In4GaP4As (I-4m2), neutral In vacancy (next to 4 P), 30-atom cell, from the pure elements | DFT-r2SCAN | formation energy: 4.66 eV
LaTa₂Ru₃ (P4/mmm), neutral Ru on the Ta site (RuTa), relative to the pure elements, supercell of 24 atoms | MS-PBEl (remark: doubtful: it includes the strain energy of another functional's geometry) | formation energy: 2.24 eV
Nb₂WReSe₈ (Pmm2), neutral missing Se atom (VSe) (site 3 of 4), relative to the pure elements, supercell of 24 atoms | DFT-HSE06 (remark: doubtful: it includes the strain energy of another functional's geometry) | formation energy: 3.01 eV
Zr₄PtGa₃ (Pmm2), neutral missing Ga atom (VGa) (site 2 of 3), relative to the pure elements, supercell of 32 atoms | DFT-PBEsol | formation energy: 2.99 eV